{"compound": "Ti2Cu3Si", "space_group": "P63/mmc", "system": "(10-10) surface, 12.6 Å film", "method": "HSE", "density of states within about 0.2 eV of the Fermi level [states/eV per atom]": 0.357, "spin polarisation near the Fermi level [%]": 22.01, "largest spin moment on one atom [μB]": 1.331}
{"compound": "Pt3CaP", "space_group": "I4mm, tetragonal", "system": "(100) surface plane, slab thickness = 6.0 Å", "method": "HSE", "remark": "doubtful", "density of states within about 0.2 eV of the Fermi level [states/eV per atom]": 0.327}
{"compound": "Co2RhLa6", "space_group": "P-31m, trigonal", "system": "(11-20) surface plane, slab thickness = 13.9 Å", "method": "r²SCAN", "density of states within about 0.2 eV of the Fermi level [states/eV per atom]": 0.956}
{"compound": "Hf3Sb", "space_group": "I-4, tetragonal", "system": "(110) surface plane, slab thickness = 15.7 Å", "method": "HSE03", "density of states within about 0.2 eV of the Fermi level [states/eV per atom]": 0.651}
{"compound": "SmNi2Sb2", "space_group": "P4/nmm", "system": "(100) surface, 4.4 Å film", "method": "GGA-PBEsol", "remark": "not the ground state", "density of states within about 0.2 eV of the Fermi level [states/eV per atom]": 2.304, "spin polarisation near the Fermi level [%]": 73.03, "largest spin moment on one atom [μB]": 5.532}
{"compound": "InZnScY", "space_group": "F-43m, cubic", "system": "(110) surface plane, slab thickness = 5.0 Å", "method": "GGA-PBEsol", "density of states within about 0.2 eV of the Fermi level [states/eV per atom]": 1.417}
{"compound": "Rh2SrO6", "space_group": "P-31m, trigonal", "method": "r2SCAN+D3(BJ)-ATM", "density of states within about 0.2 eV of the Fermi level [states/eV per atom]": 0.488, "spin polarisation near the Fermi level [%]": -90.89, "largest spin moment on one atom [μB]": 0.918}
{"compound": "ZnRh2Ge", "space_group": "Fm-3m, cubic", "system": "(110) surface plane, slab thickness = 10.6 Å", "method": "optB86b-vdW", "density of states within about 0.2 eV of the Fermi level [states/eV per atom]": 0.387}